Calculated properties

tetragonal Sc8Sb in I4/mmm by DFT (r2SCAN) → maximum sphere-projected spin moment 0.46 μ_B, E(best non-AM order) − E(best AM order) -23 meV per magnetic atom
CrP4 in Cc by DFT (r2SCAN) → maximum sphere-projected spin moment 2.05 μ_B, mean spin splitting ⟨ΔE_s⟩ of the filled bands (topmost 1 eV) 0.063 eV, mean spin-splitting energy over the first 1 eV of the unoccupied bands 0.056 eV, maximal spin polarization P of the charge current 15 %, E(best non-AM order) − E(best AM order) 10 meV per magnetic atom
brownmillerite La2Co2O5 by r2SCAN+U → maximum sphere-projected spin moment 2.51 μ_B, mean spin splitting ⟨ΔE_s⟩ of the filled bands (topmost 1 eV) 0.021 eV, mean spin-splitting energy over the first 1 eV of the unoccupied bands 0.008 eV, E(best non-AM order) − E(best AM order) 4.1 meV per magnetic atom
cubic VFeRuGe in F-43m by DFT (r2SCAN) → maximum sphere-projected spin moment 2.24 μ_B